Ti4VGa5 [P4/mmm], (110) surface, 3.9 Å film by r2SCAN => calculated band gap 0.00 eV
4H-BaO3Ru by LDA (remark: doubtful: it includes the strain energy of another functional's geometry) => formation energy -2.23 eV/atom
GeIrMnTi [F-43m] by PBEsol => bulk modulus 244 GPa
Hf2Se3Te [P3m1], neutral tellurium-on-selenium antisite (TeSe) (site 6 of 6), calculated in a cell of 36 atoms by r²SCAN+D3(BJ) => mean outward shift of the defect site's first shell of neighbours 0.079 Å, largest shift of a host atom 0.093 Å
RbNaCdO2 [C2/c], (001) surface, 7.2 Å film by LDA => ionization potential 3.92 eV
TeY5, film with its surfaces parallel to the (110) planes, thickness ≈ 13 Å, Sc substituted for the outermost Y by HSE06 => calculated band gap 0.00 eV
CaPd6Sn6 [C2/m], antimony substituting for tin (SbSn) (site 2 of 3), sublattice concentration 1/12 by r²SCAN+SOC => density of states within about 0.4 eV of the Fermi level 0.391 states/eV per atom
Se3Te5W4 [P3m1], antimony substituting for tellurium (SbTe) (site 3 of 5), sublattice concentration 1/15 by r2SCAN (remark: doubtful) => net spin moment of the cell 0.495 μB, largest spin moment on one atom 0.095 μB